Calculated properties

crystal & symmetry & system & theory & remark & result \\
\hline
otherwise H-terminated Si(110) & - & band of the bend of SiH bonded to Ge and two Si (2 modes per cell) beside the reacting site before the step SiH3CH3(g) → SiH2CH3* + H* (at two bonded surface atoms (bare Ge and bare Ge)), 1.3 nm² cell & DFT (PBEsol) & - & intensity-weighted band centre (harmonic) 583 cm^-1 \\
bare Mo$_2$N(001) in its β phase & - & ordered monolayer of the amine C8H19N (R-NH2 → RNH2*, R = octyl), 5.54 molecules per nm², 1 per cell & rev-vdW-DF2 & not checked against measurements; r2SCAN+rVV10's magnetism here may be an artefact & surface work function prior to functionalisation 4.14 eV \\
cubic Nb & #229 & Y in solid solution & r2SCAN meta-GGA & this method missed its lab check on differences between solutes & activation energy for vacancy-mediated diffusion at equilibrium, referenced to the most stable site 2.74 eV \\
AlP (F-43m) with Be on 6.25% of the Al sites (1.5×10²¹ cm⁻³) & - & periodic array of neutral dopants, at the undoped r2SCAN lattice, no spin-orbit coupling & LAK on r2SCAN geometries & not checked against measurements & number of free holes contributed by each dopant atom 1 \\
InAl3P4 & P-43m & Au on In's site, an ordered alloy & r2SCAN meta-GGA & this charge state isn't settled & nearest-neighbour distance d$_{NN}$ of Au (neighbour: P), charge 0 2.41 angstrom; Δr(Au) from the lattice site, q = 0 0.13 angstrom \\
H at the Σ9 (114)[1$\bar{1}$0] symmetric tilt boundary in body-centred cubic W & - & interstitial, 4.69 solute atoms per nm² & LAK + Landauer transport & the same calculation in r2SCAN missed its lab check on pure metals' clean boundaries; the functionals differ widely on the added resistance; may not be converged & segregation-induced change in GB specific resistance 0.030 fΩ m²; specific resistance 1.57 fΩ m²; mean electron reflectivity 54.6 %; Landauer conductance divided by cross-sectional area 0.3474 ×10¹⁵ S/m² \\
polar orthorhombic (Pca21) Hf0.5Zr0.5O2 with Ba on 3.12% of the cation sites and Ta on 6.25% of the cation sites & - & stress-free, one quasi-random Zr15Hf14Ta2BaO64 cell, lowest unconstrained path found for polarization reversal in 32 formula units & HSE06 on r2SCAN+rVV10 geometries & not checked against measurements; the saddle is unconfirmed & ferroelectric switching barrier 32.8 meV per formula unit \\
amorphous In-Ga-Zn-O (In:Ga:Zn = 3:2:1) & - & O atom (bonded to 2 In and 1 Ga at 1.90 to 2.15 Å), defect-free, quenched sample 3 & r2SCAN meta-GGA & such values missed their lab check; a learned potential made the glass & C_Q(¹⁷O) 3.64 MHz; electric field gradient asymmetry parameter 0.37 \\
(0001)-oriented β-Si$_3$N$_4$ with 6.0 NH$_2$ and 6.0 NH surface species per nm² & - & band of the N-H stretch of hydrogen-bonded NH2 bonded to Si (the higher in wavenumber of 2 such; one mode per cell) at the reacting site after the step N-Hf(NH2)(NMe2)2* + NH3 → N-Hf(NH2)2(NMe2)* + HNMe2 (earlier: Hf(NMe2)4 binds at N-H and loses NMe2 as HNMe2, then NH3 replaces the grafted group's NMe2 with NH2, releasing HNMe2), 1.5 nm² cell & rev-vdW-DF2 & the product may have lower forms & average length of the bonds undergoing the stretching vibration 1.021 angstrom \\
antipolar orthorhombic (Pbca) ZrO$_2$ doped with 6.25 cat.% Lu, charge-compensated by oxygen vacancies on 1.56% of the O sites & - & clamped to the polar phase's (111) plane at -2% biaxial strain, in its own lowest orientation, one quasi-random Zr30Lu2O63 cell & r2SCAN+rVV10 & - & effective coordination of Lu atoms 6.4; average bond length l$_{av}$ of Lu 2.201 angstrom; effective coordination of Zr atoms 6.7; average bond length l$_{av}$ of Zr 2.133 angstrom; effective coordination of O atoms 3.4; average bond length l$_{av}$ of O 2.135 angstrom \\
clean Si0.5Ge0.5(001)-2×1 & - & band of the rock of CH3 bonded to Si (mixed with the wag of SiH2 bonded to C and Si; 2 modes per cell) at the reacting site after the step SiH3CH3(g) → SiH2CH3* + H* (at the two atoms of one dimer (bare Si and bare Si)), 2.5 nm² cell & DFT (PBEsol) & not checked against measurements; the product may have lower forms & IR intensity per cell from the dynamic dipole normal to the surface 100 km/mol \\
TiC & Fm-3m & N trapped at a vacancy of Ti & r2SCAN meta-GGA & not checked against measurements; the lowest interstitial has a host atom off its site, which may take a high barrier to reach; in the undisturbed crystal it would dissolve less, bind to vacancies much more strongly and perhaps move faster; the lone vacancy reconstructs, with host C displaced off the lattice sites & log₁₀(N$_{vac}$/N$_{host}$) for a trapped N fraction of 0.5 at T = 100 °C -45.4; log₁₀(N$_{vac}$/N$_{host}$) for a trapped N fraction of 0.5 at T = 400 °C -24.8; log₁₀(N$_{vac}$/N$_{host}$) for a trapped N fraction of 0.5 at T = 800 °C -15.3 \\
Y-substituted AlN in the layered hexagonal phase, kept flat, with Y at 8.33% cation-site occupancy & - & clamped to the wurtzite phase's (0001) plane at -1% biaxial strain, one quasi-random Al44Y4N48 cell & r2SCAN+rVV10 & not checked against measurements & a 3.135 angstrom; c lattice parameter 4.587 angstrom \\
amorphous Ga-Zn oxide (Ga:Zn = 2:1) & - & O atom (bonded to 3 Ga at 1.81 to 1.94 Å), defect-free, quenched sample 4 & r2SCAN meta-GGA & such values missed their lab check; a learned potential made the glass & C_Q(¹⁷O) 5.77 MHz; electric field gradient asymmetry parameter 0.40 \\
single O atom inserted into amorphous Ti$_{42}$C$_{17}$N$_{41}$ & - & mean over cells, without zero-point energy & PBEsol on rescaled r2SCAN geometries & not checked against measurements; a most stable site has a host atom moved to another place, and a lower one may have been missed; an unconverged hop may be higher; a cell of the glass isn't fully settled; the settled glass's own saddles weren't calculated, which makes the barrier unsure; for H in metallic glasses such barriers are mostly above the measured ones; a learned potential made the glass & diffusion barrier 3.29 eV \\
cubic ZnS & #216 & Cu_Zn at the perfect screw dislocation, Burgers vector 1/2⟨110⟩, line along ⟨110⟩, core structure: shuffle set, in the middle of a six-membered ring, one defect per 15.2 Å of line & r2SCAN meta-GGA & - & nearest-neighbour distance of Cu in the bulk, charge state -1 2.30 angstrom; Löwdin atomic charge on Cu in the bulk (q = -1) 0.68 e \\
wurtzite-type AlN containing Si at 6.25% of cation sites and charge-balancing cation vacancies at 2.08% of cation sites & - & (0001) film at +1% biaxial strain, one quasi-random Al44Si3N48 cell, lowest unconstrained path found for polarization reversal in 48 formula units & DFT (PBEsol) & not checked against measurements & ferroelectric switching barrier 65.1 meV per formula unit \\
dangling bond on a Si atom bonded to three O, with S added, near the interface of SiO$_2$ on Si(110) & - & 4.3 Å into the amorphous SiO2 from interface 2 & HSE06 hybrid DFT & one site in one model; the site was built around H, so may be tight; a lower structure may be missing; not checked against measurements & passivation reaction energy (negative if exothermic) exchanging atoms with orthorhombic S8 (Fermi level at mid-gap of Si) -0.35 eV; reaction energy for defect + H$_2$S → passivated defect + H$_2$ (negative if exothermic), Fermi level at midgap of Si 0.08 eV \\
B-Nb2O5 & C2/c & Hf on Nb's site & HSE06 hybrid DFT & - & highest stable charge state 1 e; lowest stable charge state -1 e \\
volume diffusion of molybdenum in iridium & - & - & RPBE & the same calculation in r2SCAN missed its lab check & vacancy-mediated migration barrier of substitutional Mo on Ir sites, as an Mo–vacancy pair 2.87 eV \\
hydroxylated hexagonal La$_2$O$_3$(0001) with a surface OH concentration of 10.0 × 10¹⁴ cm⁻² & - & Al atom (in C2H6AlO; bonded to O and C, and to 2 O of the surface) of the adsorbed product of the step O-AlEt2* + H2O → O-AlEt(OH)* + C2H6 (earlier: AlEt3 monomer binds at O-H and loses Et as C2H6), coverage 0.83 per nm² & r2SCAN+rVV10 & one of several forms of this termination; the surface is metastable, as it has a lower form; the product may have lower forms & Al–O bond length 1.79 angstrom; Al–C bond length 1.98 angstrom; distance from Al to the nearest surface O atom 1.75 angstrom; maximum Al–O bond distance to the substrate 1.79 angstrom; height above the topmost non-hydrogen atom of the adsorbate-free surface 0.8 angstrom \\
rutile GeO$_2$ & - & cobalt incorporated on the germanium sublattice (Co$_{Ge}$), charge -2, spin 3/2, about D2h symmetry, nucleus: Ge with 6 O at 1.81 to 1.96 Å, 3.4 Å from the atom with the most spin, mean of 4 alike & PBEsol on HSE06 geometries & - & ⁷³Ge NQCC (eQV_zz/h) -11.6 MHz; N↑ − N↓ in the atom's Voronoi cell 0.003 electrons \\
wurtzite AlN & - & gallium-lithium pair (Ga$_{Al}$–Li$_{Al}$), charge -1, spin 1/2, about Cs symmetry, nucleus: Al with 4 N at 1.87 to 1.91 Å, 1.88 Å from the atom with the most spin, mean of 2 alike & PBEsol on HSE06 geometries & the isotropic part lacks core polarization & ²⁷Al isotropic hyperfine coupling constant -19.7 MHz; b(²⁷Al) = (A$_∥$ − A$_{iso}$)/2 0.78 MHz \\
rutile SnO$_2$ & - & iron interstitial (Fe$_{i}$), charge +2, 4 unpaired electrons, no free-carrier scattering, 1e20 defects/cm³ & HSE06 (partly with r2SCAN force constants) + T-matrix and Boltzmann transport & the same calculation in r2SCAN missed its lab check on dopants that give free carriers; the defect's scattering is probably a little low; leaves out scattering by the defect's spin or reorientation & mean defect scattering rate of 1.5 THz phonons 2.7 ns⁻¹; mean defect scattering rate of 2 THz phonons 11 ns⁻¹; mean defect scattering rate of 3 THz phonons 110 ns⁻¹; mean defect scattering rate of 4 THz phonons 110 ns⁻¹; mean defect scattering rate of 6 THz phonons 120 ns⁻¹; mean defect scattering rate of 8 THz phonons 120 ns⁻¹ \\